Simulation summary

formula & space group & method & formation energy per atom [eV atom⁻¹] \\
\hline
Ga3P2As & Pmm2 & PET-OMAD-S (machine-learned potential) & -0.37 \\